Compound	Symmetry	Theory	Result
B2Al8P2SbAs7	Pm	r²SCAN	mean nearest-neighbour (NN) separation for antimony 2.257 Å; mean nearest-neighbour (NN) separation for arsenic 2.347 Å
Bi3SbS2Se2Te2	Pm	HSE06+D3	mean nearest-neighbour (NN) separation for antimony 2.672 Å; mean nearest-neighbour (NN) separation for bismuth 2.720 Å
Sr2Sb2O2S3	C2/m	HSE06	mean nearest-neighbour (NN) separation for antimony 1.948 Å